DFT results

Q: What does PBE0-D3(BJ)/SMD//B3LYP-D4 give for Si-Si bond breaking in SiH(OH)-Si by HF/H3O⁺ in water, edge site, ten-atom Si cage with H termination, (100)-face cluster model (3 further explicit waters, etchant at 1 mol/L, its parts already together, a second alternative to the lowest path found, direct path with no adduct) (remark: this method missed its lab check)?
A: The Gibbs energy barrier at 25 °C (largest rise from the reactants or any minimum reached first) is 108.2 kJ/mol.

Task: estimate the r2SCAN-D4/SMD//B3LYP-D4 result for H3O⁺-mediated Si–C bond hydrolysis in Si(OH)3–CH3 (low-k SiCOH cluster model) in aqueous solution (4 further explicit waters, etchant at 1 mol/L, an alternative to the lowest path found, direct path with no adduct) (remark: this method missed its lab check; probably too high, as the hydronium must stay beside the bond).
Answer: Gibbs energy barrier at 25 °C (largest rise from the reactants or any minimum reached first) 155.6 kJ/mol

Task: estimate the PBE0-D3(BJ)/SMD//B3LYP-D4 result for the aqueous cleavage of the Si-O bond of Si(OSiH3)2(O⁻)-OSiH3 (a cluster model of SiO2 in an alkali) by HF (3 further explicit waters, etchant at 1 mol/L, associative path) (remark: this method missed its lab check).
Answer: Gibbs energy barrier at 25 °C (largest rise from the reactants or any minimum reached first) 55.1 kJ/mol and log10 of the Eyring rate per bond in s⁻¹ (25 °C, 1 mol/L of etchant) 3.1

Q: What does ωB97M-V/C-PCM//B3LYP-D4 give for the aqueous cleavage of the Hf-N bond of HfF3-NH2 (a cluster model of the oxidised surface of a nitride of Hf) by HF with H3O⁺ (3 further explicit waters, etchant at 1 mol/L, its parts already together, a path on which the metal first binds the new group) (remark: this method missed its lab check; the metal has fewer neighbors than in many solids, so may react far more easily than its film; the metal may hold too few waters; ωB97M-V's barriers on metals are below measured ones)?
A: The Gibbs energy barrier at 25 °C (largest rise from the reactants or any minimum reached first) is 55.4 kJ/mol and the log10 of the Eyring rate per bond in s⁻¹ (25 °C, 1 mol/L of preassociated etchant) is 3.1.